PET-OMat-S (machine-learned potential) predicts that Hf$_2$NiSi$_2$ (C2/m) (+1.2% biaxial strain in the (001) plane) has a volume of 16 Å3/atom.
DFT-PBEsol predicts that Cd3Hg2ZnTe6 (Cm) (+1.5% biaxial strain in the (001) plane) has a volume of 34 Å3/atom.